Compound	Space group	System	expt.	Theory	Remark	Result
MgAg4Bi2	C2/m, no. 12	NM calculation	-	r2SCAN+rVV10	-	calculated E_gap 0.00 eV
WTc3C2	P-6m2, no. 187	-	-	r2SCAN	-	cell volume per atom 11.6 Å3/atom
TiRu2O7	C2221	-	-	r2SCAN+rVV10	-	net magnetic moment μ 0.00 μ_B/atom
Li2V(PO4)F2	Pnma, no. 62	-	-	r2SCAN+U	the magnetic order is undecided	net magnetic moment μ 0.20 μ_B/atom
ZrSnS4	P-3m1, no. 164	-	-	r2SCAN+rVV10	-	cell volume per atom 22.9 Å3/atom
Ti4Mn	R-3c, no. 167	-	-	r2SCAN	-	net magnetic moment μ 0.17 μ_B/atom
BaCoTe3	Pnma, no. 62	-	-	r2SCAN	-	cell volume per atom 29.6 Å3/atom
AuInMoS4	P21	-	-	r2SCAN+rVV10	-	formation enthalpy -0.63 eV/atom
ZrCr2	I41/amd, no. 141	-	-	r2SCAN	-	formation enthalpy 0.12 eV/atom
CaCuO2	Cmmm, no. 65	-	CaCuO2 (P4/mmm): ordered moment 0.51 μB (for Cu)	r2SCAN+U+rVV10	-	max. atomic moment 0.58 μ_B; J_s 0.00 T; magnetic energy difference ΔE = E_other − E_FM (lowest-energy other order) -125 meV per magnetic atom
ScRh3O6	Pc, no. 7	-	-	r2SCAN	-	cell volume per atom 10.3 Å3/atom
SrVF4	Cmc21	-	-	r2SCAN+U	-	max. atomic moment 2.24 μ_B; J_s 0.00 T; magnetic energy difference ΔE = E_other − E_FM (lowest-energy other order) -9 meV per magnetic atom
Mg3GaN3	P2/m	-	-	r2SCAN	-	shear modulus G 80 GPa; Young's modulus E 201 GPa
Ni9S8	Fm-3m, no. 225	-	-	r2SCAN	-	net magnetic moment μ 0.28 μ_B/atom
SrTe	Cmcm	(010) surface	-	r2SCAN+rVV10	-	γ_surf 0.30 J/m^2
BaMgO2	Pnma, no. 62	-	-	r2SCAN	-	ρ 5.39 g/cc; energy above the convex hull of competing phases 101 meV atom⁻¹; cohesion energy 5.12 eV/atom